DFT results

Task: estimate the r²SCAN result for orthorhombic Ca₂Ag₄In₅ (space group No. 71).
Answer: reflectance (450 nm) 66 %, reflectance (550 nm) 69 %, reflectance (633 nm) 67 % and reflectance (650 nm) 67 %